Calculated properties

CdAlPSe (space group R3m) by PET-MAD-S 1.6 (machine-learned potential) => volume 24.0 Å³/atom
W3NbC4 (space group Amm2, orthorhombic) by BEEF-vdW => volume 10.8 Å³/atom